compound & symmetry & case & theory & remark & result \\
\hline
hafnon (HfO4Si) & - & palladium dopant on a silicon site & HSE06 hybrid DFT & - & r_min(Pd–O), charge state q = -2 1.88 Å; Pd dopant offset from the lattice site at q = -2 0.68 Å; r_min(Pd–O), charge state q = -3 1.95 Å; Pd dopant offset from the lattice site at q = -3 0.85 Å; r_min(Pd–O), charge state q = -4 1.98 Å; Pd dopant offset from the lattice site at q = -4 0.86 Å \\
rhombohedral AlLaO3 & - & palladium dopant on an aluminum site & HSE06 hybrid DFT & - & r_min(Pd–O), charge state q = +1 1.95 Å; Pd dopant offset from the lattice site at q = +1 0.00 Å; r_min(Pd–O), charge state q = 0 1.98 Å; Pd dopant offset from the lattice site at q = 0 0.00 Å; r_min(Pd–O), charge state q = -1 2.10 Å; Pd dopant offset from the lattice site at q = -1 0.00 Å \\
tetragonal perovskite BaO3Ti & - & interstitial palladium & r2SCAN meta-GGA & the perfect host is probably unstable at 0 K & r_min(Pd–O), charge state q = +4 1.93 Å; r_min(Pd–O), charge state q = +3 1.93 Å; r_min(Pd–O), charge state q = +2 2.01 Å; r_min(Pd–O), charge state q = +1 2.12 Å \\
WO3 & P21/c & interstitial Pd & DD-RSH-CAM & this charge state isn't settled & r_min(Pd–O), charge state q = +4 1.90 Å; r_min(Pd–O), charge state q = +3 1.94 Å; r_min(Pd–O), charge state q = +2 2.01 Å; r_min(Pd–O), charge state q = +1 2.27 Å; r_min(Pd–O), charge state q = -1 2.23 Å; r_min(Pd–O), charge state q = -2 2.20 Å \\